First-principles data

Within r²SCAN+rVV10, the etch step (*Si)3Si• + PF5(g) → (*Si)3SiF + PF4(g) (the dangling bond taking F from PF5) on Si(111) covered by 1 ML F (one per top Si atom) (1.15 nm² slab cell) is found to have a Si-F distance at the transition state (a bond that the reaction forms) of 2.04 Å, a F-P distance at the transition state (a bond that the reaction breaks) of 1.79 Å and a lower bound on the transition state's imaginary frequency of 228 cm-1.
Within r²SCAN+rVV10, the etch step (*N)2(*NH)SiF + COF2(g) → (*N)2SiF2 + *NH(COF) (COF2 breaking the Si-N back bond (to *NH)) on β-Si3N4(0001) (F: 6.0 nm⁻², NH: 6.0 nm⁻²) (A_cell = 1.50 nm²) is found to have a Si-F distance at the transition state (a bond that the reaction forms) of 1.98 Å, a N-C distance at the transition state (a bond that the reaction forms) of 1.71 Å, a F-C distance at the transition state (a bond that the reaction breaks) of 1.64 Å, a Si-N distance at the transition state (a bond that the reaction breaks) of 1.86 Å and a lower bound on the transition state's imaginary frequency of 299 cm-1.
The etch step (*O)2SiF2 + CH3F(g) → (*O)SiF3 + *OCH3 (CH3F breaking the Si-O back bond; once the site has reacted with 1 HF) on a-SiO2 (4.1 F/nm²) (fourfold-coordinated Si, initially 1.56/1.57 Å from its F neighbors and 1.60/1.60 Å from its O neighbors, 1.60 Å bond dissociates, 1.45 nm² simulation cell) was studied in r²SCAN+rVV10 (remark: one patch of a glass that a learned potential made; one site of one small amorphous model; the surface is metastable, as it has a lower form), where its Si-F distance at the transition state (a bond that the reaction forms) equals 1.71 Å, its O-C distance at the transition state (a bond that the reaction forms) equals 2.17 Å, its F-C distance at the transition state (a bond that the reaction breaks) equals 2.16 Å, its Si-O distance at the transition state (a bond that the reaction breaks) equals 1.72 Å and its lower bound on the transition state's imaginary frequency equals 435 cm-1.